Simulation summary

La₂Ni₂Zn (space group Immm) by DFT-r2SCAN => shear modulus μ 20 GPa, Young's modulus of elasticity 54 GPa